Calculated properties

DFT-HSE06 run on H interstitial near the m-HfO2(001)/a-SiO2 interface, 0.6 Å into the monoclinic HfO2 from interface 2, bonded to 1 O at charge +2, bonded to 1 Hf + 1 Si at charge -1 (remark: one site in one model; one charge is only metastable; its depth differs with its charge; this method missed its lab check; includes rebonding) finished: vertical level above the valence band of monoclinic HfO2, charge +2 to +1 = 3.17 eV, reorganization energy in the final charge state, q = +2 → +1 = 3.50 eV, mass-weighted atomic displacement on charge capture or emission, ΔQ (+2/+1) = 11.4 amu^½ Å